First-principles data

[PBEsol] Bi₄O₇ (P1̄), +3% biaxial strain parallel to (100), zero out-of-plane strain (remark: doubtful): one-third of the trace of the high-frequency dielectric tensor = 7.018, isotropically averaged refractive index n(λ → ∞) = 2.649
[PBEsol] KTe (Pbam), -2.4% biaxial strain in the (001) plane (remark: doubtful): one-third of the trace of the high-frequency dielectric tensor = 9.167, isotropically averaged refractive index n(λ → ∞) = 3.028